Computed values

| Crystal | Space group | System | Method | Remark | Mean electron effective mass [m_e] |
|---|---|---|---|---|---|
| BaO<sub>6</sub>PbSnTi | P4<sub>2</sub>/mmc | - | DFT-PBEsol | doubtful | 0.53 |
| O<sub>4</sub>Pb<sub>3</sub>Sn | Pm | biaxially strained by +1% in the (001) plane | DFT (LDA) | doubtful: the k-points may have missed a band edge, or a crossing of bands | 0.44 |
| BiLiO<sub>6</sub>SnTi | R3 | uniaxially strained by +2.25% along [11-20], zero transverse strain | DFT-r2SCAN | doubtful | 3.62 |
| K2SnBr6 | P21/c | -1.5% biaxial strain in the (001) plane | DFT-PBEsol | - | 0.54 |